Calculated properties

yttrium nitride (Y3N) in R-3c by hybrid DFT (HSE06) → density of states within about 0.2 eV of the Fermi level 0.839 states/eV per atom
Ag2InAlO4 in P-3m1 by DFT (PBEsol) → bulk modulus 142 GPa